Task: estimate the optB88-vdW//rev-vdW-DF2 result for the reaction AlF2* → AlF* + F* on Rh(211) (remark: this method puts whole depositions too far uphill).
Answer: ΔrE for separately adsorbed species 0.36 eV

Q: What does r2SCAN-D4//ωB97X-D3(BJ) give for the gas-phase dissociative electron attachment e⁻ + ZnMe(iBu) → Zn(iBu) + CH3⁻ (remark: not checked against measurements)?
A: The thermochemical reaction threshold ΔE(0 K) is 3.01 eV.

Task: estimate the r2SCAN+rVV10 result for a full inhibitor layer of octylphosphonic acid (bound by OctPO3H2 → PC8H18O3* + ½ H2) on bare W(110) (1.48 nm² cell, 5.4 molecules per nm²) (remark: its electronic state is in doubt; some protons have moved).
Answer: mean O–W bond distance between adsorbate and surface 2.21 Å, mean Q_Bader of a molecule's largest adsorbed fragment -0.72 e and Δμz of the cell relative to the uninhibited surface, with z along the outward normal and positive meaning positive end outward 2.27 e Å

Task: estimate the r2SCAN ΔSCF result for an O atom (bonded to 1 Ta at 2.12 Å and 3 Hf at 2.17 to 2.22 Å; 2.0 Å into the amorphous HfO2 from the electrode's outer plane) in a stack of amorphous HfO2 sandwiched between TaN(001) electrodes (remark: atoms' shifts narrowly missed their lab check; one small model of the interface; the shift's zero is unsure by a few tenths of an eV).
Answer: O 1s BE shift (reference: mean peak position in amorphous HfO2, 3–5.5 Å from the metal) 0.19 eV

Task: estimate the rev-vdW-DF2 result for AlBr2I(a) → AlBrI(a) + Br(a) on Al3Sc(111)-Al/Sc.
Answer: Al-Br separation at the saddle point for the dissociating bond 3.31 Å, transition-state imaginary-mode wavenumber with immobile slab atoms, sign dropped 36 1/cm, Q_ads^TS (Bader, net) -1.19 e and change in forward activation energy on including zero-point energy -0.01 eV

Q: What does LC-ωPBE-D3(BJ)/SMD//B3LYP-D4 give for the aqueous cleavage of the B-O bond of B(OH)2-OPO(OH)2 (a cluster model of borophosphosilicate glass) by F⁻ (microsolvated by 3 extra waters, 1 mol/L etchant, associative route) (remark: this method missed its lab check; the change with temperature is unreliable)?
A: The per-bond log10 TST rate (rate in s⁻¹) for 1 M etchant at T = 80 °C is 7.2.

Q: What does r2SCAN+rVV10 give for the reaction [C6H5S]* + Ru(tmm)(CO)3 → [C6H5S]Ru(tmm)(CO)2* + CO (Ru(tmm)(CO)3 = tricarbonyl(trimethylenemethane)ruthenium) at a full inhibitor layer of benzenethiol (bound by PhSH → C6H5S* + ½ H2; 2.8 per nm²), less one molecule per cell, on bare TiN(100) (1.78 nm² cell) (remark: not checked against measurements; an unconfirmed saddle; its electronic state is in doubt)?
A: The activation energy from the adsorbed state is 1.68 eV.

Task: estimate the r2SCAN molecular dynamics result for the recoil ejection of Ag from the surface of pristine Ag(111) (3.86 eV of kinetic energy imparted along the outward normal to the outermost Ag, bound to the surface by 9 Ag–Ag bonds, 0.86 nm² supercell at 0 K, one MD run).
Answer: E_kin,⊥ of the Ag atom at 21.95 fs 3.61 eV, E_kin,⊥ of the Ag atom at 39.99 fs 3.26 eV, E_kin,⊥ of the Ag atom at 63.16 fs 2.71 eV, E_kin,⊥ of the Ag atom at 89.05 fs 2.06 eV, E_kin,⊥ of the Ag atom at 113.88 fs 1.53 eV and E_kin,⊥ of the Ag atom at 148.77 fs 0.99 eV

Task: estimate the ωB97M-V//ωB97X-D3(BJ) result for the gas-phase reaction Si(CH3)3(OCH3) + cyclo[NHSiH2NHSiH2] → Si(CH3)3(cyclo[NSiH2NHSiH2]) + CH3OH (second reactant: a molecular model of a silazane ring of two Si; surface modeled: silicon nitride) (remark: not checked against measurements; a structure keeps a stray imaginary mode).
Answer: heat of reaction ΔH at 298 K 23.1 kJ mol⁻¹, ΔG of reaction at 100 °C and 1 bar 20.9 kJ mol⁻¹, ΔG of reaction at 200 °C and 1 bar 20.7 kJ mol⁻¹, ΔG of reaction at 300 °C and 1 bar 20.6 kJ mol⁻¹ and ΔG of reaction at 400 °C and 1 bar 20.7 kJ mol⁻¹

Task: estimate the PBEsol + Landauer transport result for O at the Σ5 [001] symmetric tilt grain boundary with (210) boundary plane in fcc Ir (interstitial site, solute coverage 3.03 atoms/nm²) (remark: the same calculation in r2SCAN missed its lab check on pure metals' clean boundaries; the solute changed the boundary's structure).
Answer: additional specific resistance due to the solute 0.195 fΩ m², RA product 0.646 fΩ m², mean reflection coefficient for electrons 57.1 % and area-normalized Landauer conductance 0.8846 ×10¹⁵ S/m²

Task: estimate the rev-vdW-DF2//r2SCAN+rVV10 result for AlMe3 adsorbed on α-quartz SiO2(0001) with 9.7 F per nm² (adsorbed without dissociation, 0.70/nm²) (remark: not checked against measurements; counts from the monomer, though the vapour can be largely dimers; at best metastable, as a reacted form is lower in r2SCAN+rVV10).
Answer: binding energy to the surface (negative if bound) -0.36 eV

Task: estimate the LAK ΔSCF on r2SCAN geometries result for a Ga atom (neighbours O at 1.83, 1.84, 1.87 and 1.93 Å; nearest metal Zn at 2.87 Å) in amorphous oxide of Ga and Zn in the atomic ratio 1:5 (quenched, defect-free, sample ID 1) (remark: not checked against measurements; a learned potential made the glass).
Answer: Ga 2p XPS binding energy shift vs. the mean over Ga atoms in the defect-free film 0.10 eV

Task: estimate the r2SCAN molecular dynamics result for the recoil ejection of NH2 from the surface of Si(100)-(2×1), with one NH2 and one H on each dimer, and every NH2 on the same side of the row (kick along the outward normal to the group NH2 as a whole, which has 1 N-Si bond to the surface and whose N lies 0.61 Å below the highest atom, 1.18 nm² cell at 0 K, one trajectory after a recoil of 4.814 eV).
Answer: potential energy gain after 7.41 fs 1.33 eV, potential energy gain after 16.19 fs 2.50 eV, potential energy gain after 28.19 fs 3.46 eV and potential energy gain after 46.19 fs 4.02 eV

Q: What does detailed balance with unit sticking on optB88-vdW//rev-vdW-DF2 give for CH3I adsorbed on C49 TiSi2(021) with Si termination (a < c < b setting) (remark: the same calculation in rev-vdW-DF2 missed its lab check on binding energies)?
A: The desorption rate constant at 200 °C, log10(k/s⁻¹) is 9.9, the desorption rate constant at 300 °C, log10(k/s⁻¹) is 10.7 and the desorption rate constant at 400 °C, log10(k/s⁻¹) is 11.3.

Q: What does scalar-relativistic r2SCAN give for an isolated neutral C–Zr atom pair (energetically lowest electronic state obtained)?
A: The E(HOMO) at a distance of 0.125 Å is -4.55 eV, the E(HOMO) at a distance of 0.15 Å is -4.61 eV, the E(HOMO) at a distance of 0.2 Å is -4.71 eV, the E(HOMO) at a distance of 0.25 Å is -3.62 eV, the E(HOMO) at a distance of 0.3 Å is -4.42 eV and the E(HOMO) at a distance of 0.35 Å is -4.15 eV.

Q: What does r2SCAN give for SnO2:Sb (P42/mnm, 6.25% of the Sn sublattice, [Sb] = 1.7×10²¹ cm⁻³) (non-SOC calculation, ordered array of neutral impurities, host at its undoped r2SCAN lattice constants) (remark: not checked against measurements)?
A: The number of conduction electrons per impurity atom is 1.

Q: What does TASK on r2SCAN geometries give for SnO2 (P42/mnm) with W on 3.12% of the Sn sites (8.6×10²⁰ cm⁻³) (periodic array of neutral dopants, at the undoped r2SCAN lattice, no spin-orbit coupling) (remark: the same calculation in HSE06 missed its lab check; dopant states pin the Fermi level, so the carrier count is an estimate)?
A: The optical (conductivity) effective mass of electrons is 0.364 m_0 and the unscreened plasma frequency is 1.41 eV.

Q: What does HSE06 give for interstitial Ag in beta-Si3N4 (P63/m) (net spin 0 μB at charge -1 and 1 μB at charge -2) (remark: one charge is never the lowest (negative U); such energies were too low in their lab check)?
A: The vertical optical transition energy for electron ionization at q = -2 is 1.86 eV and the Eem for hole capture at q = -2 (vertical, if radiative) is 3.91 eV.

Task: estimate the HSE06 on r2SCAN+rVV10 geometries result for layered hexagonal AlN co-doped with 12.5 cat% Mg and 4.17 cat% Mo, held flat (fully relaxed Al40Mg6Mo2N48 supercell, one special quasi-random structure) (remark: this method missed its lab check).
Answer: calculated band gap (counting any defect levels) 1.3 eV

Q: What does r2SCAN+rVV10//rev-vdW-DF2 give for CNH2* → NH2* + C* on Si-terminated tetragonal MoSi2(112) (remark: not checked against measurements; the surface itself rearranges)?
A: The ΔrE for separately adsorbed species is -0.33 eV.

Q: What does transition-state theory on optB88-vdW//r2SCAN+rVV10 give for the reaction BuPO3H2 → O2P(OH)Bu* + H* (by O-H scission; BuPO3H2 = butylphosphonic acid) on a-HfO2 with an OH site density of 6.7 sites/nm² (1.19 nm² supercell, gas pressure 10 Pa) (remark: r2SCAN+rVV10 missed its lab check on sticking probabilities; a lower path may exist; one patch of a glass that a learned potential made; with estimated vibrations)?
A: The lg(k/s⁻¹) for the reaction starting from the adsorbed state, 250 °C is 12.9.

Q: What does DD-RSH-CAM give for a W(i) center in cubic perovskite SrTiO3 (remark: a lower state may be missing; spin-orbit coupling matters here, and is left out; less sure for a partly filled d or f shell; this method missed its lab check)?
A: The trap level Et − Ev (+1/+3) is 3.50 eV, the trap depth Ec − Et (+1/+3) is 0.77 eV, the trap level Et − Ev (0/+1) is 3.93 eV and the trap depth Ec − Et (0/+1) is 0.34 eV.

Task: estimate the RPBE result for a Cr(Ru) center in hcp Ru (P6_3/mmc) (remark: the same calculation in PBEsol missed its lab check).
Answer: P_min, lowest principal value of the elastic dipole tensor Pij (P > 0 for expansion) -3.4 eV, P2, elastic dipole tensor eigenvalue with P1 ≤ P2 ≤ P3 (positive for expansion) -3.3 eV and largest principal value of the elastic dipole tensor (positive for lattice expansion) -3.3 eV

Task: estimate the rev-vdW-DF2 with spin-orbit coupling result for AcBbA BcCaB-stacked bilayer Ga2S3 (α-In2Se3 structure) with the tetrahedral sides facing each other (stacking listed bottom to top, anions in uppercase) (remark: not checked against measurements).
Answer: vacuum-aligned VBM (top-side vacuum, at fractional distance 0.31 from Γ to M) -6.957 eV, wavefunction weight on layer 1 from the bottom at the valence band edge Ev 2 %, wavefunction weight on layer 2 from the bottom at the valence band edge Ev 98 %, Γ-valley conduction band edge Ec relative to the vacuum level on the upper side -5.462 eV, layer-resolved CBM weight (layer 1, numbered bottom to top) 50 % and layer-resolved CBM weight (layer 2, numbered bottom to top) 50 %